Computed values

Crystal & Symmetry & Case & Theory & Remark & Surface energy [J/m²] \\
\hline
Ni-Cu-Al compound Ni3CuAl2 & P4/mmm & (1 0 1) facet, 8.2 Å film & DFT-PBEsol & - & 2.43 \\
Sr-Rh-In-Sn compound Sr3RhIn3Sn2 & P-62m & (10-10) facet, 20.0 Å film & DFT-HSE06 & doubtful: it includes the strain energy of another functional's geometry & 0.67 \\
ScNiP & Pnma & (001) surface, 3.5 Å film & MACE-MPA-0 (machine-learned potential) & - & 1.67 \\
Hf-Ru-Co-Al compound HfRuCoAl & F-43m & (1 1 0) facet, 8.6 Å film & DFT-r2SCAN & - & 2.52 \\
Mo-Rh-Zn compound MoRh2Zn & P4/mmm & (1 1 0) facet, 7.9 Å film & DFT-PBEsol & - & 2.57 \\
BaNiAuP (barium nickel gold phosphide) & P4/nmm & (1 0 0) facet, 7.7 Å film & DFT-PBEsol & - & 0.91 \\
Rh2ZnGe & P4/mmm & (110) surface, 4.2 Å film & BEEF-vdW & doubtful: it includes the strain energy of another functional's geometry & 1.27 \\
Hf3C2O(1 0 0) slab & C2/m & 14.6 Å film & DFT-r2SCAN & - & 2.66 \\
Sr-Pd-Cu compound Sr3PdCu & P2_1/m & (0 1 0) facet, 8.3 Å film & DFT (LDA) & doubtful: it includes the strain energy of another functional's geometry & 0.89 \\
LaNi4Si2 (lanthanum nickel silicide) & I4/mcm & (1 0 1) facet, 7.7 Å film & r²SCAN+rVV10 & - & 1.91 \\
Ag3InSn2 & Cmcm & (010) surface, 8.5 Å film & DFT-r2SCAN & - & 0.74 \\
Ir-Pd-Ga compound Ir2PdGa3 & P4/mmm & (1 1 0) facet, 8.2 Å film & DFT-r2SCAN & - & 1.48 \\
NaYTl2Cl6 (sodium yttrium thallium chloride) & R-3 & (11-20) facet, 11.3 Å film & TM & doubtful: it includes the strain energy of another functional's geometry & 0.33 \\
BaAg2HfSe4 (barium silver hafnium selenide) & I222 & (0 0 1) facet, 12.8 Å film & DFT-PBEsol & - & 0.25 \\
Ca-Mg-Cu compound CaMg2Cu2 & C2/m & (0 0 1) facet, 10.0 Å film & DFT-r2SCAN & - & 0.90 \\
Co-Pt compound Co2Pt & C2/m & (1 0 0) facet, 3.9 Å film & EAM (force field) & - & 2.88 \\
In3Se (indium selenide) & R-3m & (10-10) facet, 3.4 Å film & DFT-PBEsol & - & 0.40 \\
Ca2Rh & Fm-3m & (111) surface, 3.9 Å film & DFT-PBEsol & - & 0.61 \\
WPt4 & I4/m & (110) surface, 8.8 Å film & PET-MAD-S 1.6 (machine-learned potential) & - & 2.34 \\
Sr2ZnPBi(0 1 0) slab & P2_1/m & 6.7 Å film & DFT-HSE06 & - & 0.73 \\
beta1-potassium hexafluorouranate(IV) & - & (10-10) facet, 11.3 Å film & SevenNet-0 (machine-learned potential) & - & 0.29 \\
HfTi4C2N3(0 0 1) slab & C2/m & 14.5 Å film & r²SCAN+SOC & doubtful: it includes the strain energy of another functional's geometry & 2.51 \\
Y-Cu-Al compound Y2Cu6Al & P-3m1 & (11-20) facet, 10.7 Å film & PET-OMat-S (machine-learned potential) & - & 1.32 \\
ordered Ta1.5Nb0.5Mn(1 1 0) slab & P4/mmm & 8.7 Å film & DFT-r2SCAN & - & 2.86 \\